Computed values

LiZrRuAs (F-43m) / DFT-HSE06 / formation energy: -0.79 eV/atom
BaAgGe (P4/nmm) / DFT-HSE06 / computed band gap: 0.00 eV
magnesium silicon arsenide (Pna2_1) / DFT-r2SCAN / hole mass (harmonic mean over directions): 0.340 m_e
MgZn4S4Te (P1) / DFT (LDA) / volume: 20.9 Å³/atom
Lu2Tl2SSe3 (P3m1) / ωB97X / computed smallest direct gap: 6.991 eV
BaSrBi2S5 (Cm) / GLLB-SC / computed band gap: 2.67 eV
HgZn2SeTe2 (Imm2) / HISS / computed smallest direct gap: 1.448 eV / hole mass (harmonic mean over directions): 0.223 m_e / shear modulus (Hill average): 23.55 GPa / Young's modulus (Hill average): 61.61 GPa / Poisson's ratio (Hill average): 0.308 / longitudinal speed of sound in a polycrystal: 3.620 km/s
Y2SeSTe (Imm2) / DFT-HSE06 / density: 4.440 g/cm³ / mean distance to the nearest neighbour: 2.818 Å / mean distance from Se to its 4 nearest neighbours: 2.808 Å / mean distance from S to its 4 nearest neighbours: 2.767 Å
Sr4Sb2O (I4mm), +1.2% biaxial strain in the (001) plane / DFT-PBEsol / energy relative to the unstrained cell: 2.280 meV/atom / mean in-plane stress, positive in tension: 1.010 GPa
CdZnSeTe (P3m1) / Stillinger-Weber (force field) (remark: without LO-TO splitting) / highest zone-center phonon: 305 cm-1
ZnGa2GeO6 (P-3m1) / DFT (LDA) (remark: without LO-TO splitting) / highest zone-center phonon: 800 cm-1
V3W2Al (P4/mmm) / DFT-HSE06 / volume: 14.3 Å³/atom
Cd2Mg5Te7 (R3m) / MACE-MPA-0+D3(BJ) (machine-learned potential) / volume: 33.5 Å³/atom
Ag2AsGaO4 (P-3m1), on the lattice of Ag2InGaO4 / MACE-MPA-0 (machine-learned potential) / lowest optical phonon at the zone centre (negative if imaginary): -102.7 cm⁻¹
GaBP2 (P-4m2) / PET-OMat-S (machine-learned potential) / elastic constant C44: 91.39 GPa / Poisson's ratio (Hill average): 0.222 / Vickers hardness (empirical estimate): 11.37 GPa / longitudinal speed of sound in a polycrystal: 7.527 km/s / transverse speed of sound in a polycrystal: 4.502 km/s / elastic Debye temperature: 589.6 K
ZrTiAgCu (P4mm) / DFT-r2SCAN / volume: 17.1 Å³/atom